First-principles data

1. the gas-phase protolysis Rh(CH2CHCH2)3 + HCl → Rh(CH2CHCH2)2Cl + CH3CHCH2: PBE0-D3(BJ)//ωB97X-D3(BJ) (remark: the same calculation in ωB97M-V missed its lab check on transition metals' reaction enthalpies) reaction enthalpy at 298 K -41.8 kJ/mol
2. abstraction PtCl₂(CO)₂(g) + SiCl₃(g) → PtCl(CO)₂(g) + SiCl₄(g): PW6B95-D3(BJ)//ωB97X-D3(BJ) (remark: the same calculation in ωB97M-V missed its lab check on transition metals' reaction enthalpies; strong spin-orbit coupling is left out) reaction enthalpy at 298 K -131.0 kJ/mol
3. InCl₃ + Al(C₂H₅)₃ → In(C₂H₅)Cl₂ + Al(C₂H₅)₂Cl (gas-phase ligand exchange): ωB97M-V//ωB97X-D3(BJ) (remark: not checked against measurements) reaction enthalpy at 298 K -79.0 kJ/mol, Gibbs energy of reaction at 100 °C and 1 bar -85.3 kJ/mol, Gibbs energy of reaction at 200 °C and 1 bar -87.0 kJ/mol, Gibbs energy of reaction at 300 °C and 1 bar -88.7 kJ/mol, Gibbs energy of reaction at 400 °C and 1 bar -90.4 kJ/mol
4. SiHCl₃ + SiH₃N(CH₃)₂ → SiHCl₂N(CH₃)₂ + SiH₃Cl (gas-phase ligand exchange): CCSD(T)//ωB97X-D3(BJ) (remark: not checked against measurements) reaction enthalpy at 298 K -26.3 kJ/mol
5. GaF₃ + AlH(CH₃)₂ → GaHF₂ + Al(CH₃)₂F (gas-phase ligand exchange): PBE0-D3(BJ)//ωB97X-D3(BJ) (remark: not checked against measurements) reaction enthalpy at 298 K -141.8 kJ/mol
6. homogeneous gas reaction in which CoCl₂ oxidatively adds HCl to afford CoHCl₃: CCSD(T)//ωB97X-D3(BJ) (remark: the same calculation in ωB97M-V missed its lab check on transition metals' reaction enthalpies; spin-contaminated; a large T1 diagnostic; a species has a lower, rearranged form) reaction enthalpy at 298 K 171.2 kJ/mol
7. gas-phase reaction MoF6 + cyclo[NHSiH2NHSiH2] → Mo(NHSiH2NHSiH2F)F5, second reactant: a molecular model of a silazane ring of two Si; surface modeled: silicon nitride: ωB97M-V//ωB97X-D3(BJ) (remark: not checked against measurements; a structure keeps a stray imaginary mode) reaction enthalpy at 298 K -156.2 kJ/mol, Gibbs energy of reaction at 100 °C and 1 bar -105.2 kJ/mol, Gibbs energy of reaction at 200 °C and 1 bar -90.2 kJ/mol, Gibbs energy of reaction at 300 °C and 1 bar -75.1 kJ/mol, Gibbs energy of reaction at 400 °C and 1 bar -60.1 kJ/mol
8. gas-phase reaction SiH3OC(CF3)(CHC(CF3)(O)) → SiH2OC(CF3)(CHC(CF3)(O)) + H: CCSD(T)//PBE0-D3(BJ) reaction enthalpy at 298 K 168.7 kJ/mol
9. Co(CH₂CHCH₂)(CO)₃ + Si₂H₆ → CoH(CO)₃ + CH₂CHCH₂SiH₂SiH₃ (gas-phase ligand exchange): PW6B95-D3(BJ)//ωB97X-D3(BJ) (remark: not checked against measurements) reaction enthalpy at 298 K 64.2 kJ/mol
10. homogeneous gas reaction in which PtCl₂(CO) oxidatively adds HCl to afford PtHCl₃(CO): ωB97M-V//ωB97X-D3(BJ) (remark: this method missed its lab check on transition metals' reaction enthalpies) reaction enthalpy at 298 K 5.0 kJ/mol, Gibbs energy of reaction at 100 °C and 1 bar 57.6 kJ/mol, Gibbs energy of reaction at 200 °C and 1 bar 71.6 kJ/mol, Gibbs energy of reaction at 300 °C and 1 bar 85.5 kJ/mol, Gibbs energy of reaction at 400 °C and 1 bar 99.1 kJ/mol
11. gas-phase reaction SiHMe(OEt)2 + HF → SiHMeF(OEt) + EtOH: ωB97M-V//PBE0-D3(BJ) (remark: not checked against measurements) reaction enthalpy at 298 K -41.1 kJ/mol, Gibbs energy of reaction at 298 K and 1 bar -51 kJ/mol, Gibbs energy of reaction at 500 K and 1 bar -58 kJ/mol, Gibbs energy of reaction at 700 K and 1 bar -65 kJ/mol
12. addition channel of the gas-phase WO₂Cl₂ + NH₃ reaction leading to WO(NH₂)(OH)Cl₂: r2SCAN-D4//ωB97X-D3(BJ) (remark: not checked against measurements) reaction enthalpy at 298 K -11.1 kJ/mol
13. HfF₄ + AlI₃ → HfF₃I + AlFI₂ (gas-phase ligand exchange): ωB97M-V//ωB97X-D3(BJ) (remark: not checked against measurements) reaction enthalpy at 298 K 4.6 kJ/mol, Gibbs energy of reaction at 100 °C and 1 bar -4.1 kJ/mol, Gibbs energy of reaction at 200 °C and 1 bar -6.6 kJ/mol, Gibbs energy of reaction at 300 °C and 1 bar -9.0 kJ/mol, Gibbs energy of reaction at 400 °C and 1 bar -11.4 kJ/mol
14. gas-phase reaction BH2F → BF + H2: CCSD(T)//PBE0-D3(BJ) (remark: not checked against measurements) reaction enthalpy at 298 K 197.3 kJ/mol
15. gas-phase reaction RuO4 + Si(OOH)(OSiH3)3 → RuO3(OOSi(OSiH3)3)(OH), second reactant: a molecular model of a hydroperoxide; surface modeled: silica: PW6B95-D3(BJ)//ωB97X-D3(BJ) (remark: not checked against measurements; a species has a lower, rearranged form) reaction enthalpy at 298 K 60.0 kJ/mol
16. homogeneous gas reaction in which Ru(CH₂CHCHCH₂)(CO)₂ oxidatively adds H₂ to afford RuH₂(CH₂CHCHCH₂)(CO)₂: ωB97M-V//ωB97X-D3(BJ) (remark: this method missed its lab check on transition metals' reaction enthalpies; a species has a lower, rearranged form) reaction enthalpy at 298 K -38.2 kJ/mol, Gibbs energy of reaction at 100 °C and 1 bar 5.4 kJ/mol, Gibbs energy of reaction at 200 °C and 1 bar 17.4 kJ/mol, Gibbs energy of reaction at 300 °C and 1 bar 29.5 kJ/mol, Gibbs energy of reaction at 400 °C and 1 bar 41.7 kJ/mol
17. ZrF₄ + AlH₃ → ZrHF₃ + AlH₂F (gas-phase ligand exchange): r2SCAN-D4//ωB97X-D3(BJ) (remark: not checked against measurements) reaction enthalpy at 298 K 36.7 kJ/mol
18. homogeneous gas reaction in which RhCl(CO) oxidatively adds SiH₄ to afford RhH(SiH₃)Cl(CO): PW6B95-D3(BJ)//ωB97X-D3(BJ) (remark: the same calculation in ωB97M-V missed its lab check on transition metals' reaction enthalpies) reaction enthalpy at 298 K -166.0 kJ/mol
19. gas-phase reaction HfI4 + Si(OH)(OSiH3)3 → Hf(OH)I3 + SiI(OSiH3)3, second reactant: a molecular model of a lone silanol; surface modeled: silica: r2SCAN-D4//ωB97X-D3(BJ) (remark: not checked against measurements) reaction enthalpy at 298 K 30.3 kJ/mol
20. the gas-phase reaction Al(N(CH3)2)Cl2 → AlHCl2 + CH3NCH2: r2SCAN-D4//PBE0-D3(BJ) (remark: not checked against measurements) reaction enthalpy at 298 K 189.3 kJ/mol
21. gas-phase reaction CH3OH → HCHO + H2: rev-vdW-DF2//PBE0-D3(BJ) (remark: not checked against measurements) reaction enthalpy at 298 K 80.7 kJ/mol
22. gas-phase reaction NbCl5 → NbCl4 + Cl: CCSD(T)//PBE0-D3(BJ) (remark: not checked against measurements) reaction enthalpy at 298 K 274.9 kJ/mol
23. TaF₅ + AlI₃ → TaF₄I + AlFI₂ (gas-phase ligand exchange): ωB97M-V//ωB97X-D3(BJ) (remark: not checked against measurements) reaction enthalpy at 298 K 17.0 kJ/mol, Gibbs energy of reaction at 100 °C and 1 bar 9.4 kJ/mol, Gibbs energy of reaction at 200 °C and 1 bar 7.1 kJ/mol, Gibbs energy of reaction at 300 °C and 1 bar 4.9 kJ/mol, Gibbs energy of reaction at 400 °C and 1 bar 2.6 kJ/mol
24. the gas-phase reaction Si(CH3)3(OC(CH3)(CHC(CH3)(O))) → Si(CH3)3(OC(CH3)(CHCO)) + CH3: CCSD(T)//PBE0-D3(BJ) reaction enthalpy at 298 K 348.9 kJ/mol
25. gas-phase conversion of SiCl(CH₃)₃ to SiCl(CH₃)₂(OCH₃) via protonolysis by CH₃OH with release of CH₄: PBE0-D3(BJ)//ωB97X-D3(BJ) reaction enthalpy at 298 K -104.3 kJ/mol
26. gas-phase reaction Al(CH3CH(CH2)CH3)2(CH3O) → Al(CH3O) + CH3CH(CH3)CH2CH2CH(CH3)CH3: optB88-vdW//PBE0-D3(BJ) (remark: not checked against measurements) reaction enthalpy at 298 K 71.3 kJ/mol
27. gas-phase conversion of SiH₃N(CH₃)₂ to SiH₃Cl via protonolysis by HCl with release of HN(CH₃)₂: PBE0-D3(BJ)//ωB97X-D3(BJ) reaction enthalpy at 298 K -42.1 kJ/mol
28. gas-phase reaction Rh(EtCp)(cod) → RhH(cod) + cyclo[C(CHCH3)CHCHCHCH], cod: 1,5-cyclooctadiene: ωB97M-V//PBE0-D3(BJ) (remark: not checked against measurements) reaction enthalpy at 298 K 321.5 kJ/mol
29. gas-phase reaction WBr6 + SiH4 → WHBr5 + SiH3Br: ωB97M-V//PBE0-D3(BJ) (remark: not checked against measurements) reaction enthalpy at 298 K -42.4 kJ/mol, Gibbs energy of reaction at 298 K and 1 bar -59 kJ/mol, Gibbs energy of reaction at 500 K and 1 bar -71 kJ/mol, Gibbs energy of reaction at 700 K and 1 bar -83 kJ/mol
30. gas-phase reaction Ta(CH3)3Cl2 → Ta(CH3)3Cl + Cl: PBE0-D3(BJ) (remark: not checked against measurements) reaction enthalpy at 298 K 421.8 kJ/mol, reaction entropy at 298 K and 1 bar 161 J/(mol K)
31. oxidative addition step Ir(acac)(CO)₂ (g) + CH₄ (g) → IrH(acac)(CH₃)(CO)₂ (g), acac: acetylacetonate: PW6B95-D3(BJ)//ωB97X-D3(BJ) (remark: the same calculation in ωB97M-V missed its lab check on transition metals' reaction enthalpies; a species has a lower, rearranged form) reaction enthalpy at 298 K 71.2 kJ/mol
32. gas-phase reaction InH2(CF3) → InH + CHF3: PBE0-D3(BJ) (remark: not checked against measurements) reaction enthalpy at 298 K -31.6 kJ/mol, reaction entropy at 298 K and 1 bar 111 J/(mol K)